Computed values

- H atom adsorbed on Mo(110) at an O precoverage of 14.3 nm⁻², in-plane cell area 1.12 nm²: rev-vdW-DF2 (remark: the layer rearranges into a higher form than its reference, and a lower one may exist; an adsorbed atom has sunk below the surface; the search may have missed a lower arrangement of the layer) net Bader charge on the adsorbate -0.51 e, work function change on adsorption -0.51 eV, highest harmonic wavenumber of the adsorbate 1751 cm-1
- fluorinated (-111)-oriented slab of monoclinic HfO2 with 18.3 × 10¹⁴ fluorine atoms per cm², ligand transfer F* + SiHCl(CH3)2 → Cl* + SiHF(CH3)2, which hands Cl to a top Hf atom (originally bonded to 5 F and 3 O), surface area of 1.31 nm² per cell: RPBE//r2SCAN+rVV10 (remark: r2SCAN+rVV10 missed its lab check on barriers; a lower path may exist; includes a rearrangement after desorption; the starting site has a lower form; the surface is metastable, as it has a lower form) overall barrier (largest rise from any state to a later one, desorption included) 2.18 eV
- gaseous [GaH3]2, name: gallium trihydride dimer: ωB97M-V without VV10//ωB97X-D3(BJ) dipole moment 0.02 D
- the aqueous cleavage of the Si-Si bond of SiH3-SiH3 (a cluster model of silicon) by OH⁻ with N(CH3)4⁺, 3 further explicit waters, etchant at 1 mol/L, its parts already together, associative path: ωB97M-V/C-PCM//B3LYP-D4 (remark: this method missed its lab check) Gibbs energy of the product complex relative to the separated reactants (25 °C) -92.8 kJ/mol
- hexagonal Ru (P63/mmc), substitutional Rh solute on the Ru site at the (0001) deformation fault (I2): PBEsol on r2SCAN geometries (remark: not checked against measurements) segregation energy (on the site nearest the fault plane, negative if bound) -0.148 eV
- amorphous SiO2 surface at a coverage of 4.1 Si-CH3 groups per nm², C atom (in C4F5; bonded to F and 2 C) of reacted hexafluorobutadiene (split into C5H3F5 (with CH3 from the slab, with no bond to the surface) and F (on Si)), coverage 0.69 × 10¹⁴ cm⁻²: r2SCAN ΔSCF on r2SCAN+rVV10 geometries (remark: its lab check passed, but had no case like this; one small patch, and a learned potential made the glass; other products may be lower) core-level C 1s binding energy (from the vacuum level of the adsorbate-free surface, calibrated to one measured line) 293.70 eV
- a single B adatom on Cu(111): transition-state theory on r2SCAN+rVV10 (remark: this method missed its lab check on barriers; only a scale, as the barrier is under 3 kT) rate per path of hopping in the easiest direction (25 °C) 1.3e+12 s⁻¹, rate per path of hopping in the easiest direction (100 °C) 1.8e+12 s⁻¹, rate per path of hopping in the easiest direction (250 °C) 2.8e+12 s⁻¹, rate per path of hopping in the easiest direction (400 °C) 3.6e+12 s⁻¹
- adsorbate-free GaN(10-10) at an in-plane lattice strain of −3.0%, neutral Mg atom on Ga's site, A = 1.24 nm² per surface cell: RPBE//r2SCAN+rVV10 (remark: r2SCAN+rVV10 missed its lab check) segregation energy from the sixth atomic layer to the top atomic layer (negative if favourable) -0.76 eV, segregation energy from the sixth atomic layer to the second atomic layer (negative if favourable) 0.05 eV, segregation energy from the sixth atomic layer to the third atomic layer (negative if favourable) -0.29 eV, segregation energy from the sixth atomic layer to the fourth atomic layer (negative if favourable) -0.03 eV
- a regular Si-O bond near the interface of amorphous HfO2 on amorphous SiO2, 1.3 Å into the amorphous SiO2 from interface 1, total charge 0, reaction: Si-O + HF → Si-F + H-O: r2SCAN+rVV10 (remark: one path at one site in one model; an end point may not be fully relaxed; the path dips below its start; not checked against measurements) energy of the initial state relative to the neutral site alone and HF in the gas -0.25 eV
- orthorhombic SrIn intermetallic (Fdd2), r²SCAN geometry, c < a < b setting: PBEsol product ρλ of resistivity and mean free path (constant mean free path, along a) 55.8 ×10⁻¹⁶ Ω m², product ρλ of resistivity and mean free path (constant mean free path, along b) 86.3 ×10⁻¹⁶ Ω m², product ρλ of resistivity and mean free path (constant mean free path, along c) 109 ×10⁻¹⁶ Ω m², product ρλ of resistivity and mean free path (constant mean free path, from the conductivity's mean over directions) 77.5 ×10⁻¹⁶ Ω m²
- otherwise H-covered Ge(110), reaction SiH2CH3* → SiH* + CH4(g) (elimination from an adsorbed fragment; the group's CH3 leaves with one of its own H atoms) at two bonded surface atoms (Ge-SiH2CH3 and Ge-H), 1.36 nm² cell: transition-state theory on ωB97M-V//r2SCAN+rVV10 (remark: not checked against measurements) log10 of the rate constant of crossing the barrier in s⁻¹ (from the start of the path, 300 °C) -12.2, log10 of the rate constant of crossing the barrier in s⁻¹ (from the start of the path, 400 °C) -8.3, log10 of the rate constant of crossing the barrier in s⁻¹ (from the start of the path, 500 °C) -5.5
- formation of [Cu(C2O4)2(H2O)]²⁻ from [Cu(C2O4)(H2O)4] and C2O4²⁻ with release of 3 H2O in aqueous solution, ligand, in any protonation state: oxalate: LC-ωPBE-D3(BJ)/SMD//B3LYP-D4 with no outer waters (remark: the same calculation in ωB97M-V/SMD missed its lab check; the method's mean absolute error on like measurements is 8.8 log units) log10 of the binding constant at 25 °C 15.8
- V_O + S near the interface of a-Al2O3 on a-In3GaZn2O8, 0.4 Å into the a-In3GaZn2O8 from interface 1: HSE06 (remark: one site in one model; shallow levels aren't counted; the passivant doesn't stay bonded at the defect; includes a wider rearrangement of the stack) stable charge with the Fermi level at the VBM of amorphous In3GaZn2O8 4 e, stable charge with the Fermi level at the CBM of amorphous In3GaZn2O8 0.00 e
- InGaZnO4 in the amorphous state, In atom (with a share of the trapped electrons; neighbours O at 2.11, 2.13, 2.27 and 2.56 Å; nearest metal In at 2.94 Å; 3.6 Å from the defect) at interstitial H (charge -1; as a hydroxyl; nearest metals Zn at 2.2 Å, Ga at 2.2 Å, Ga at 2.6 Å, Zn at 2.8 Å and In at 3.1 Å): r2SCAN (remark: a learned potential made the glass; metals trap two of the electrons, and in HSE06 such forms are almost never as stable as charge +1; includes a lasting rearrangement of the glass) gain of s electrons in the atom's sphere (relative to the same atom without the defect) 0.13
- the aqueous conversion of [CoF3(OH)(H2O)2]⁻ (octahedral, singlet) to [CoF3(OH)]⁻ (tetrahedral, quintet), balanced by liquid water: r2SCAN-D4/SMD//B3LYP-D4 with no outer waters (remark: not checked against measurements; a species may have a lower form) standard Gibbs energy change at 25 °C -28.3 kJ/mol
- the reaction CHCHC* → CHC* + CH* on Rh(211): harmonic transition-state theory on optB88-vdW//rev-vdW-DF2 (remark: the same calculation in rev-vdW-DF2 missed its lab check on barriers) log10 of the forward rate constant in s⁻¹ (200 °C) 0.0, log10 of the forward rate constant in s⁻¹ (300 °C) 2.3, log10 of the forward rate constant in s⁻¹ (400 °C) 3.9, log10 of the backward rate constant in s⁻¹ (300 °C, per site at unit coverages) -0.9